Within LDA, the (10-10) surface plane of trigonal Cu4Pd7Ti in P-3m1 (3.7 Å film) is found to have an E_vac − EF of 5.00 eV.
Within PBEsol, a (100)-cut slab of SnAg2 (about 7 Å thick, with Bi for the outermost Sn) is found to have an E_vac − EF of 4.28 eV.
Within LDA, the (101) surface plane of tetragonal CaBa in P4/nmm (8.3 Å film) is found to have an E_vac − EF of 1.18 eV.
Within HSE06, a (001)-cut slab of AlNi4 (about 7 Å thick) (remark: doubtful: a missing or small moment may come from starting with too little spin, or none) is found to have an E_vac − EF of 4.58 eV.
The (010) surface of Hf2CoAu in P21/m (4.2 Å film) was studied in rMS-RPBEl, where its E_vac − EF equals 4.00 eV.
The (10-10) surface of BaCrS3 in P63/mmc (11.4 Å film) was studied in r²SCAN, where its E_vac − EF equals 4.31 eV.
The (10-10) surface plane of hexagonal Ru3Sc3BP2 in P-62m (16.9 Å film) was studied in PBEsol, where its E_vac − EF equals 3.71 eV.
A sheet of CaC12 in P6/mmm (2 layers) was studied in vdW-DF-C09, where its E_vac − EF equals 3.78 eV.
A sheet of Pt4S3Se3Te2 in Cm (2 layers) was studied in rVV10 (remark: doubtful), where its E_vac − EF equals 5.50 eV.
The (010) surface of YScFe2CGe2 in Cm (7.7 Å film) was studied in HSE03 (remark: doubtful), where its E_vac − EF equals 4.08 eV.
Within v2-sregTM, the (101) surface plane of tetragonal In2Rh in I4/mcm (10.7 Å film) is found to have an E_vac − EF of 4.41 eV.
Within HSEsol, a (10-10)-cut slab of CaSr4Ba7 (about 12 Å thick (on the ordered crystal's own axes), with K for the outermost Ba) is found to have an E_vac − EF of 2.33 eV.